Computed values

rev-vdW-DF2 predicts that *MoOCl2 → *MoCl2 + *O over Mo(110) (remark: the saddle has no imaginary mode on a rigid slab) has a Mo-O distance in the transition state (breaking bond) of 2.53 Å, a net Bader charge on the adsorbate in the transition state of -1.46 e and a zero-point correction to the forward barrier of 0.00 eV.